We ran r2SCAN on Ba2ScSbO6 (Fm-3m) and found that its bulk modulus B is 154 GPa.
We ran r2SCAN on B6CrTi2 (P6/mmm, hexagonal) and found that its bulk modulus B is 250 GPa.